With DFT-LDA, we obtain for a nanosheet of HfTaS2Se2 (remark: doubtful) a mean density of states in a window of roughly ±0.4 eV centred on E_F of 0.373 states/eV per atom.
With DFT-LDA, we obtain for CuZr (space group R-3m, No. 166) a mean density of states in a window of roughly ±0.4 eV centred on E_F of 1.089 states/eV per atom.
With r2SCAN meta-GGA, we obtain for a neutral missing silicon atom (VSi) (site 4 of 4) in ordered Zr0.5Ti0.5Si2 (space group Amm2, No. 38) (30-atom host supercell) a mean density of states in a window of roughly ±0.4 eV centred on E_F of 0.282 states/eV per atom.
With DFT (PBEsol), we obtain for SnSi3 (space group R-3m) a mean density of states in a window of roughly ±0.4 eV centred on E_F of 0.105 states/eV per atom.
With DFT-LDA, we obtain for CoFe (space group R-3m) (remark: doubtful) a mean density of states in a window of roughly ±0.4 eV centred on E_F of 0.653 states/eV per atom and an electron spin polarization in an energy window around E_F of -54.68 %.
Calculations on gold on the osmium site (AuOs) in A15 Mo3Os (space group Pm-3n, No. 223) (substituted fraction x = 1/8) with r²SCAN+rVV10 yield a mean density of states in a window of roughly ±0.4 eV centred on E_F of 0.906 states/eV per atom.
Calculations on B3N2P (space group P3m1) with revTPSS yield a mean density of states in a window of roughly ±0.4 eV centred on E_F of 0.040 states/eV per atom.
Calculations on LaIn6 (space group P4/nbm, No. 125) with revPBE yield a mean density of states in a window of roughly ±0.4 eV centred on E_F of 0.272 states/eV per atom.
Calculations on RuNi (space group R-3m, No. 166) (-0.8% biaxial strain in the (0001) plane ({111} of the parent cubic lattice)) with DFT (PBEsol) yield a mean density of states in a window of roughly ±0.4 eV centred on E_F of 1.353 states/eV per atom.
Calculations on neutral hydrogen at an interstitial site (H_i) in 2H-TaS2 (24-atom host supercell) with PBE+D3(BJ) yield a mean density of states in a window of roughly ±0.4 eV centred on E_F of 0.511 states/eV per atom.
With DFT (PBE), we obtain for rock salt ZrC (space group Fm-3m, No. 225) a mean density of states in a window of roughly ±0.4 eV centred on E_F of 0.164 states/eV per atom, an intraband plasma frequency ω_p (isotropic average) of 3.126 eV and a ρ × λ (directional average) of 31.92 10⁻¹⁶ Ω m².
With DFT (PBEsol), we obtain for Sn2Si4C3Ge3 (space group Cm, No. 8) a mean density of states in a window of roughly ±0.4 eV centred on E_F of 0.156 states/eV per atom.
Calculations on a neutral N vacancy (next to 6 Hf) in HfNbN2 (space group P-3m1) (32-atom cell) with vdW-DF2 yield a mean density of states in a window of roughly ±0.4 eV centred on E_F of 0.297 states/eV per atom.
Calculations on Ag5Hg (space group P3m1, No. 156) with PBE+D3 yield a mean density of states in a window of roughly ±0.4 eV centred on E_F of 0.268 states/eV per atom.
With DFT (PBE), we obtain for Pd4SiGe3 (space group Pm) a mean density of states in a window of roughly ±0.4 eV centred on E_F of 0.267 states/eV per atom.
With r²SCAN+SOC, we obtain for a neutral N vacancy (next to 3 Hf, 2 Ti and 1 Zr) in Hf2ZrTi2N5 (space group C2/m) (30-atom cell) a mean density of states in a window of roughly ±0.4 eV centred on E_F of 0.405 states/eV per atom.